zinc-blende GaAs (F-43m), Pd on Ga's site, charge -1, spin 1, about C3v symmetry
functional: PBEsol on HSE06 geometries
remark: the ground state is unsure; sensitive to the k-mesh
summed spin population Σρ(As): 1.11 electrons
summed spin population Σρ(Ga): 0.33 electrons
summed spin population Σρ(Pd): 0.56 electrons